When an In atom (bonded to 6 O; 3.62 Å from the defect) at interstitial H (charge -1; as a hydroxyl; nearest metals Ga at 2.3 Å, Ga at 2.4 Å, Ga at 2.7 Å, Zn at 2.7 Å and Zn at 2.7 Å) in InGaZnO4 (amorphous) is calculated with HSE06 on r2SCAN geometries (remark: such values missed their lab check, which had only other elements; a learned potential made the glass; the structure isn't a minimum in HSE06; it may ionize in a larger cell; metals trap two of the electrons, and in HSE06 such forms are almost never as stable as charge +1; includes a lasting rearrangement of the glass), the QCC C_Q for In-115 is -193 MHz.